NbP (niobium phosphide) [I41md], under biaxial strain of +3% in the (110) plane, other dimensions fixed / DFT (PBEsol) / energy relative to the unstrained cell: 40.34 meV/atom / mean in-plane stress, positive in tension: 12.79 GPa
LaCd4Ba [F-43m], uniaxial strain ∥ [001]: +1.5%, transverse dimensions constant / PET-OMAD-S (machine-learned potential) / energy relative to the unstrained cell: 1.202 meV/atom / uniaxial stress, positive in tension: 0.942 GPa
GeSe, sheet, +0.8% uniaxial strain in its plane, at right angles to a shortest lattice vector / LAK / energy relative to the unstrained cell: 0.396 meV/atom / uniaxial stress, positive in tension: 0.278 N/m
ZnCl2 (zinc chloride), two-dimensional crystal, in-plane εxx = εyy = +1% / DFT (PBE) / energy relative to the unstrained cell: 0.892 meV/atom / mean in-plane stress, positive in tension: 0.548 N/m
AlB7N8 [Cmm2], ε_[001] = -3%, uniaxial / PET-OMat-S+D3(BJ) (machine-learned potential) / energy relative to the unstrained cell: 18.31 meV/atom / uniaxial stress, positive in tension: -20.96 GPa
Zr3Hf4N7 [R-3m], uniaxial strain ∥ [0001]: +1%, transverse dimensions constant / MACE-MPA-0 (machine-learned potential) / energy relative to the unstrained cell: 1.424 meV/atom / uniaxial stress, positive in tension: 3.797 GPa
NiPtW2 [Pmmm], +1.5% isotropic strain within the (001) plane / EAM (force field) / energy relative to the unstrained cell: 5.219 meV/atom / mean in-plane stress, positive in tension: 3.585 GPa
ordered In0.5Al0.5Sb [P-4m2], -0.75% isotropic strain within the (001) plane / PET-MAD-S 1.6 (machine-learned potential) / energy relative to the unstrained cell: 0.716 meV/atom / mean in-plane stress, positive in tension: -0.478 GPa
zincblende zinc selenide [F-43m], ε_[111] = -1%, uniaxial / MACE-MPA-0 (machine-learned potential) / energy relative to the unstrained cell: 0.689 meV/atom / uniaxial stress, positive in tension: -0.923 GPa
ordered InSe0.5S0.5, two-dimensional crystal, in-plane εxx = εyy = -2% / SevenNet-0 (machine-learned potential) / energy relative to the unstrained cell: 6.506 meV/atom / mean in-plane stress, positive in tension: -1.600 N/m
GaS, sheet, +1.5% biaxial strain in its plane / PET-MAD-S 1.6 (machine-learned potential) / energy relative to the unstrained cell: 4.681 meV/atom / mean in-plane stress, positive in tension: 1.645 N/m
CaMgF4 [Cmmm], +3.6% uniaxial strain along [100], other dimensions held / DFT (PBE) / energy relative to the unstrained cell: 7.527 meV/atom / uniaxial stress, positive in tension: 5.272 GPa
ZrCdAu6Se6 [R3], under biaxial strain of +1.5% in the (0001) plane, other dimensions fixed / DFT (PBEsol) / energy relative to the unstrained cell: 0.870 meV/atom / mean in-plane stress, positive in tension: 0.515 GPa
WS3 (tungsten trisulfide) [Pm-3m], +4.5% isotropic strain within the (001) plane / DFT-LDA (remark: doubtful) / energy relative to the unstrained cell: 68.14 meV/atom
Al2Cu3Ni3 [P-4m2], -1.5% isotropic strain within the (110) plane / PET-OMat-S (machine-learned potential) / energy relative to the unstrained cell: 4.392 meV/atom / mean in-plane stress, positive in tension: -4.011 GPa
CdS (cadmium sulfide) [P63/mmc], ε_[11-20] = -1%, uniaxial / MACE-MPA-0+D3(BJ) (machine-learned potential) / energy relative to the unstrained cell: 0.422 meV/atom / uniaxial stress, positive in tension: -0.670 GPa
GeSiN2O [P21], -1.2% isotropic strain within the (001) plane / DFT-LDA / energy relative to the unstrained cell: 3.008 meV/atom / mean in-plane stress, positive in tension: -2.975 GPa
ordered Sn0.5Ge0.5 [Pmna], under biaxial strain of +1% in the (001) plane, other dimensions fixed / PET-OMAD-S (machine-learned potential) / energy relative to the unstrained cell: 1.846 meV/atom / mean in-plane stress, positive in tension: 1.020 GPa
Zr6CN3 [R3], -4.5% isotropic strain within the (0001) plane / PET-MAD-S 1.6 (machine-learned potential) / energy relative to the unstrained cell: 71.92 meV/atom / mean in-plane stress, positive in tension: -18.61 GPa
AgPd [P3m1], +2.4% biaxial strain in the (11-20) plane, other dimensions held / EAM (force field) / energy relative to the unstrained cell: 14.59 meV/atom / mean in-plane stress, positive in tension: 5.772 GPa
SnZrPb2O6 [Cm], -1.2% isotropic strain within the (001) plane / SevenNet-0+D3(BJ) (machine-learned potential) / energy relative to the unstrained cell: 2.755 meV/atom / mean in-plane stress, positive in tension: -2.444 GPa
Sn2PbBaF8, two-dimensional crystal, in-plane εxx = εyy = +1.5% / PET-MAD-S 1.6+D3(BJ) (machine-learned potential) / energy relative to the unstrained cell: 2.469 meV/atom / mean in-plane stress, positive in tension: 0.937 N/m
GdErV2O8 [I-4m2], +1.2% shear strain between [110] and [001] / CHGNet 0.3.0 (machine-learned potential) / energy relative to the unstrained cell: 0.183 meV/atom / shear stress: 0.347 GPa
MnB2VO6 [R-3], [11-20], [1-100] shear strain component = +2.25% / MACE-MPA-0 (machine-learned potential) / energy relative to the unstrained cell: 1.216 meV/atom / shear stress: 1.774 GPa
GeBiSb3Te7 [P3m1], -4.5% isotropic strain within the (11-20) plane / rev-vdW-DF2 / energy relative to the unstrained cell: 37.42 meV/atom / mean in-plane stress, positive in tension: -4.638 GPa
Hf4Sn2SiGeO16 [Pmmm], -0.5% uniaxial strain along [010] / PET-OMat-S (machine-learned potential) / energy relative to the unstrained cell: 0.303 meV/atom / uniaxial stress, positive in tension: -1.609 GPa
Mg3ZnO4 [C2/m], -2.4% biaxial strain in the (001) plane / vdW-DF-C09 / energy relative to the unstrained cell: 13.38 meV/atom / mean in-plane stress, positive in tension: -9.593 GPa
B2 ZnAu, -1% isotropic strain within the (001) plane / AM05 (remark: doubtful) / energy relative to the unstrained cell: -0.373 meV/atom
4H-germanium carbide, -1% isotropic strain within the (0001) plane / DFT-LDA / energy relative to the unstrained cell: 3.892 meV/atom / mean in-plane stress, positive in tension: -5.559 GPa
SnPb [R-3m], +1.5% isotropic strain within the (10-10) plane / DFT-LDA (remark: doubtful) / energy relative to the unstrained cell: -0.176 meV/atom
ordered Ga0.5Al0.5P [P3m1], ε_[11-20] = -2%, uniaxial / DFT (PBEsol) / energy relative to the unstrained cell: 3.431 meV/atom / uniaxial stress, positive in tension: -2.729 GPa
BaH2 [Pnma], +2.4% uniaxial strain along [100] / DFT (PBEsol) / energy relative to the unstrained cell: 0.921 meV/atom / uniaxial stress, positive in tension: 0.848 GPa